Calculated properties

1. a bilayer of α-In2Se3-type Ga2Te3 (fourfold side up) on α-In2Se3-type Ga2Te3 (fourfold side down) in AbBcA BaCcB stacking, sites lettered from the bottom, anions in capitals: r2SCAN+rVV10 (remark: not checked against measurements; a layer's own planes slip at some shifts, so it may keep its form only by symmetry) interlayer spacing between the facing atomic planes 3.353 Å, electrostatic potential step (vacuum above minus below) 71.7 mV, interlayer shear mode of rigid layers 11.4 cm-1, interlayer breathing mode of rigid layers 18.7 cm-1, mean electrostatic potential at the upper layer's atoms minus the lower's 68.2 mV, electron transfer from the lower layer to the upper -1.47 ×10¹² cm⁻²